| Crystal | Symmetry | Method | Interband ε2 (0.5 eV) | Interband ε2 (0.75 eV) | Interband ε2 (1 eV) | Interband ε2 (1.25 eV) | Interband ε2 (1.5 eV) | Interband ε2 (2 eV) |
|---|---|---|---|---|---|---|---|---|
| Hf2TiPtN | P4/mmm | DFT (r2SCAN) | 35 | 22 | 26 | 24 | 22 | 17 |